Simulation summary

Y2O3 (R-3c), (0001) facet, 10.1 Å film | GGA-PBE | surface energy: 1.37 J/m^2; vs lab value: Y2O3 (cubic, Ia-3): mean surface energy = 1.66 J/m² (surface enthalpy)
half-Heusler BiPdCe, (110) facet, 4.9 Å film | PET-OMat-S (machine-learned potential) | surface energy: 0.59 J/m^2
AlInPSb (P3m1), (11-20) facet, 8.6 Å film | PET-OMAD-S (machine-learned potential) | surface energy: 0.54 J/m^2
wurtzite GaAs, (10-10) facet, 10.6 Å film | PBE+D3 (remark: doubtful: it includes the strain energy of another functional's geometry) | surface energy: 0.66 J/m^2; vs lab value: GaAs (F-43m): surface energy = 0.73 J/m² (single crystal, (110) face, indentation bend fracture)
Rh2O3(II)-type In2O3, (010) facet, 11.2 Å film | GGA-PBE | surface energy: 1.24 J/m^2
NiPtTi2Si2 (Pmc2_1), (010) facet, 21.7 Å film | GGA-PBE | surface energy: 2.41 J/m^2
Cu3Ni2 (I4/mmm), (110) facet, 3.5 Å film | MACE-MPA-0 (machine-learned potential) | surface energy: 1.69 J/m^2
CoFe5 (Cmmm), (010) facet, 17.9 Å film | MEAM (force field) | surface energy: 2.37 J/m^2